Simulation summary

HSE06 hybrid DFT gives the indium vacancy near the interface between Al2O3 and As-terminated In0.5Ga0.5As(001) (in In0.5Ga0.5As, 5.4 Å off interface 2, lower face (001) of In0.5Ga0.5As terminated by As against Al2O3, bonded to 4 As) (remark: one site in one model; one charge is only metastable; this method missed its lab check) an ε(-1/-2) − E_VBM, In0.5Ga0.5As of 1.08 eV, an E_CBM(In0.5Ga0.5As) − ε(-1/-2) of -0.56 eV, a Fermi level above the amorphous Al2O3 VBM at which charge states -1 and -2 have equal formation energy of 4.67 eV, a conduction band minimum of amorphous Al2O3 minus the (-1/-2) charge transition level of 0.77 eV, an ε(-1/-3) − E_VBM, In0.5Ga0.5As of 0.91 eV and an E_CBM(In0.5Ga0.5As) − ε(-1/-3) of -0.39 eV.